Calculated properties

Formula; Space group; Theory; Average volume per atom [A^3/atom]
Ba2CeCo2O6; C2/m; r2SCAN+U; 16.4